Computed values

bilayer of a-Al2O3 on top of a-InGaZn4O7, O atom (bonded to 3 Al at 1.81 to 2.02 Å; 4.3 Å from the defect's centre; 5.2 Å into the amorphous Al2O3 from the interface) at an O vacancy (charge +2; 5.1 Å into the amorphous Al2O3 from the interface) in a stack | PBEsol ΔSCF on HSE06 geometries (remark: atoms' shifts narrowly missed their lab check; one small model of the interface; includes a wider rearrangement of the stack) | O 1s chemical shift from the average binding energy in the bulk-like region of the amorphous Al2O3 in the absence of the defect: 0.69 eV | O 1s initial-state shift with respect to the average binding energy in the interior of the amorphous Al2O3 without the defect: 0.89 eV | O 1s binding energy shift arising from final-state effects, relative to the average line inside the amorphous Al2O3 in the absence of the defect: -0.20 eV
reaction SiHCl3* → SiHCl2* + Cl* on Si-terminated IrSi(011) (axes b < a < c) precovered with 3.8 PF3 per nm², 1.57 nm² surface supercell | RPBE//rev-vdW-DF2 (remark: a lower path, on which other bonds change too, may exist) | TS energy vs. gas-phase reactant: 2.40 eV
Se-for-anion substituted P42/nmc ZrO2, 6.25% of the anion sites, fully relaxed Zr32O60Se4 supercell | HSE06 on r2SCAN+rVV10 geometries (remark: not checked against measurements; the tetragonal cell is distorted, and is tetragonal only on average) | calculated VBM–CBM gap (counting any defect levels): 3.15 eV
TiN (Fm-3m), Cd on N's site, rich limits set by the pure elements or spontaneous vacancies, ignoring other compounds | r²SCAN (remark: not checked against measurements) | solution energy of Cd under Ti-rich conditions, relative to bulk Cd: 7.68 eV | solution energy of Cd under N-rich conditions, relative to bulk Cd: 9.89 eV
the reaction H2O2* → OOH* + H* on Rh(111) precovered with 1.3 hfac per nm², 1.57 nm² cell, hfac: hexafluoroacetylacetonate | harmonic transition-state theory on optB88-vdW//rev-vdW-DF2 (remark: the same calculation in rev-vdW-DF2 missed its lab check on clean surfaces' barriers; an adsorbed state may be short-lived; only an estimate, as no saddle converged; may be too fast, as any rise to the separated fragments isn't counted; a reactant or product has no intact minimum) | log10 of the forward rate constant in s⁻¹ at 200 °C: 3.6 | log10 of the forward rate constant in s⁻¹ at 300 °C: 5.0 | log10 of the forward rate constant in s⁻¹ at 400 °C: 6.1
isolated K atom on defective free-standing ML 1H-WS2 (one V_S, upper S sublayer), in its adsorbed configuration, reached from the upper face | r2SCAN+rVV10 | minimum K–S distance: 3.40 Å
amorphous SiBCN (hydrogen content 8 at.%, cell composition Si28B24N54C8H10), reaction B-N + HBr → B-Br + H-N of one molecule with one B-N bond, single reaction site chosen for low E_product, 1.47 Å bond, first shell of attacked B: 3 N, of leaving N: 3 B, θ at N = 96° and 118° relative to the bond | r2SCAN+rVV10 (remark: barely checked against measurements; the glass is a bond-switching model; this glass's gap and easiest reactions may be those of defects; probably about 0.2 eV too low, to judge by coupled cluster on molecules; the attacked bond doesn't fully break) | transition-state energy relative to the gas-phase molecule and pristine glass: 1.27 eV | ΔE‡ relative to the molecule's lowest minimum beside the bond: 1.65 eV
a-InGaZnO (In:Ga:Zn = 1:4:1), O atom (bonded to 1 In, 1 Ga and 1 Zn; 3.53 Å from the defect) at an O vacancy holding two H (charge +2; as one H on metal and a hydroxyl; the missing O was bonded to 1 In, 1 Ga and 2 Zn; nearest metals Zn at 1.9 Å, Zn at 2.0 Å, Ga at 2.2 Å, In at 2.4 Å and Ga at 3.5 Å) | HSE06 on r2SCAN geometries (remark: such values missed their lab check; a learned potential made the glass; the structure isn't a minimum in HSE06) | ¹⁷O quadrupolar coupling constant C_Q: 5.81 MHz